{"compound": "NH3 on the (211) surface of iridium precovered with 9.1 NH species per nm²", "system": "surface cell area 1.09 nm²", "method": "RPBE//rev-vdW-DF2", "remark": "the same calculation in rev-vdW-DF2 missed its lab check on clean surfaces", "ΔE_ads (negative for stable adsorption) [eV]": -0.29, "ΔΔE_ads vs. clean surface (positive = weaker binding) [eV]": 0.66}
{"compound": "Al(CH3)2Cl adsorbed on Al/Ni-terminated NiAl(110) precovered with 1.2 iPr-amd per nm²", "system": "1.64 nm² cell, iPr-amd: N,N'-diisopropylacetamidinate", "method": "r²SCAN+rVV10//rev-vdW-DF2", "remark": "the same calculation in rev-vdW-DF2 missed its lab check on clean surfaces", "ΔE_ads (negative for stable adsorption) [eV]": -1.18}
{"compound": "InMe3 adsorbed on hydroxylated monoclinic ZrO2(001), with 7.5 bridging OH per nm²", "system": "adsorbed without dissociation, 0.93/nm²", "method": "ωB97M-V//r²SCAN+rVV10", "remark": "not checked against measurements", "binding energy to the surface (negative if bound) [eV]": -1.21}
{"compound": "adsorbed atomic I on (0001)-oriented ruthenium precovered with 1.9 × 10¹⁴ EtCp ligands/cm²", "system": "surface cell area 1.59 nm²", "method": "RPBE//rev-vdW-DF2", "remark": "the same calculation in rev-vdW-DF2 missed its lab check on clean surfaces", "ΔE_ads (negative for stable adsorption) [eV]": -2.42}
{"compound": "CH3CCC(CH3)O adsorbate on the RhAl(110) slab with mixed Al–Rh termination and a pre-existing O adlayer of 5.9 atoms/nm²", "system": "surface cell area 1.01 nm²", "method": "r²SCAN+rVV10//rev-vdW-DF2", "remark": "the same calculation in rev-vdW-DF2 missed its lab check on clean surfaces; the surface itself rearranges", "ΔE_ads (negative for stable adsorption) [eV]": -3.50, "ΔΔE_ads vs. clean surface (positive = weaker binding) [eV]": -0.46}
{"compound": "SiH2I2 on the fully Si–H terminated Si(110) surface", "system": "adsorbed without dissociation, 0.80/nm²", "method": "ωB97M-V//r²SCAN+rVV10", "remark": "not checked against measurements", "binding energy to the surface (negative if bound) [eV]": -0.47}
{"compound": "BH2F adsorbed on Rh(100)", "method": "r²SCAN+rVV10//rev-vdW-DF2", "remark": "the same calculation in rev-vdW-DF2 missed its lab check; some starts fell apart, so it may be short-lived", "ΔE_ads (negative for stable adsorption) [eV]": -0.14, "reaction energy to form it from the gases BH3, HF and H2 [eV]": -1.57}
{"compound": "cyclo-[CH2CH2CH2CH2CH2] on Al-terminated Ni2Al3(10-11)", "method": "RPBE//rev-vdW-DF2", "remark": "the same calculation in rev-vdW-DF2 missed its lab check", "ΔE_ads (negative for stable adsorption) [eV]": 0.16, "formation energy ΔE_f with respect to gaseous CH4 and H2 [eV]": 4.27}
{"compound": "ZnEt2 adsorbed on bare GaP(110)", "system": "coverage 0.80 per nm², intact", "method": "HSE06-D3//r²SCAN+rVV10", "remark": "the same calculation in r2SCAN+rVV10 missed its lab check; at best metastable, as a reacted form is lower in r2SCAN+rVV10", "binding energy to the surface (negative if bound) [eV]": -1.27}
{"compound": "EtOH adsorbed on a free monolayer of MoSe2", "system": "adsorbed without dissociation, 0.66/nm²", "method": "RPBE-D3//r²SCAN+rVV10", "remark": "not checked against measurements", "binding energy to the surface (negative if bound) [eV]": -0.30}
{"compound": "RuCp2 adsorbed on fluorinated wurtzite ZnO(0001), with 5.6 bridging F per nm²", "system": "coverage 0.92 per nm², intact", "method": "ωB97M-V//r²SCAN+rVV10", "remark": "not checked against measurements; the slab has an unscreened polarization field; a bond of the surface opens", "binding energy to the surface (negative if bound) [eV]": -1.25}
{"compound": "Ru(EtCp)2 adsorbed on θ-TaN(0001), with a full layer of NH in the places of the next N", "system": "coverage 1.12 per nm², intact", "method": "vdW-DF2", "remark": "not checked against measurements; an idealized termination", "binding energy to the surface (negative if bound) [eV]": -0.95}
{"compound": "iPrOH adsorbed on bare GaN(10-10)", "system": "coverage 1.01 per nm², intact", "method": "ωB97M-V//r²SCAN+rVV10", "remark": "not checked against measurements; at best metastable, as a reacted form is lower in r2SCAN+rVV10", "binding energy to the surface (negative if bound) [eV]": -1.78}
{"compound": "TiBr4 adsorbed on Al-terminated γ-TiAl(110) precovered with 3.7 CH3CH(CH2)CH3 per nm²", "system": "surface cell area 1.37 nm²", "method": "rev-vdW-DF2", "remark": "this method missed its lab check on clean surfaces; the surface itself rearranges; the program warned about an electronic state; an adsorbed state may be short-lived; may include a further rebuilding of the surface", "ΔE_ads (negative for stable adsorption) [eV]": -0.43}
{"compound": "Ti(OiPr)4 adsorbed on chlorinated rutile TiO2(110), with 2.6 terminal Cl and 2.6 bridging Cl per nm²", "system": "adsorbed without dissociation, 0.44/nm²", "method": "rev-vdW-DF2//r²SCAN+rVV10", "remark": "not checked against measurements; partly dissociated, with a bond stretched by over 18%; depends on the slab's thickness; a bond of the surface opens", "binding energy to the surface (negative if bound) [eV]": -1.37}
{"compound": "CH3CH2OH adsorbed on Mo(110) precovered with 1.1 PhMe per nm²", "system": "surface cell area 1.75 nm²", "method": "r²SCAN+rVV10//rev-vdW-DF2", "remark": "the same calculation in rev-vdW-DF2 missed its lab check on clean surfaces", "ΔE_ads (negative for stable adsorption) [eV]": -0.94}
{"compound": "CF4 adsorbed on fluorinated rutile SnO2(110), with 4.7 terminal F and 4.7 bridging F per nm²", "system": "coverage 0.78 per nm², intact", "method": "HSE06-D3//r²SCAN+rVV10", "remark": "not checked against measurements; depends on the slab's thickness", "binding energy to the surface (negative if bound) [eV]": -0.16}
{"compound": "SiHCl3 adsorbed on CsCl-type RuSi(110), Ru/Si termination, O precoverage 12.3 nm⁻²", "system": "surface cell area 0.97 nm²", "method": "rev-vdW-DF2", "remark": "this method missed its lab check on clean surfaces; the surface itself rearranges; the layer rearranges into a lower form than its reference; the layer has a lower arrangement that the search missed; the search may have missed a lower arrangement of the layer; may include a further rebuilding of the surface", "ΔE_ads (negative for stable adsorption) [eV]": -0.43}
{"compound": "CH4* on ScSi(010) (Sc/Si termination, cell with c < a < b)", "method": "RPBE//rev-vdW-DF2", "remark": "the same calculation in rev-vdW-DF2 missed its lab check", "ΔE_ads (negative for stable adsorption) [eV]": 0.05}
{"compound": "trisilylamine adsorbed on hydroxylated hexagonal La2O3(0001), with 10.0 OH per nm²", "system": "adsorbed without dissociation, 0.83/nm²", "method": "RPBE-D3//r²SCAN+rVV10", "remark": "not checked against measurements; one of several forms of this termination; the surface is metastable, as it has a lower form; a bond of the surface opens", "binding energy to the surface (negative if bound) [eV]": -0.88}
{"compound": "Al(CH3)2Cl on Al/Sc-terminated Al3Sc(111) at an initial Al adatom coverage of 16.4 × 10¹⁴ cm⁻²", "system": "surface cell area 1.16 nm²", "method": "RPBE//rev-vdW-DF2", "remark": "the same calculation in rev-vdW-DF2 missed its lab check on clean surfaces; the surface itself rearranges; an adsorbed state may be short-lived", "ΔE_ads (negative for stable adsorption) [eV]": -0.81}
{"compound": "CHCCHCCF2 adsorbed on Al/Cu-terminated θ-CuAl2(101)", "method": "r²SCAN+rVV10//rev-vdW-DF2", "remark": "the same calculation in rev-vdW-DF2 missed its lab check", "ΔE_ads (negative for stable adsorption) [eV]": -3.39, "reaction energy to form it from the gases CH4, HF and H2 [eV]": 8.91}
{"compound": "CO on F/H-terminated AlN(10-10) (one F atop every surface Al, one H atop every surface N)", "system": "adsorbed without dissociation, 1.08/nm²", "method": "RPBE-D3//r²SCAN+rVV10", "remark": "not checked against measurements", "binding energy to the surface (negative if bound) [eV]": -0.25}
{"compound": "amorphous HfO2 with 6.7 F per nm², with adsorbed WCl5", "system": "adsorbed without dissociation, 0.84/nm²", "method": "r²SCAN+rVV10", "remark": "not checked against measurements; one small patch, and a learned potential made the glass; the surface is metastable, as it has a lower form; a bond of the surface opens", "binding energy to the surface (negative if bound) [eV]": -2.17}